| Compound | System | Method | Closest Mg-Ir approach [Å] | net atomic charge of the Mg solute from Bader analysis [e] | Normal expansion relative to the clean grain boundary [Å] |
|---|---|---|---|---|---|
| Mg segregated at the fcc Ir Σ5 (210)[001] symmetric tilt GB | occupying Ir lattice sites, 3.03 solutes per nm² | DFT-r2SCAN | 2.83 | 1.65 | 0.08 |